[HLE17] TiPtSi [F-43m]: calculated smallest direct gap = 1.492 eV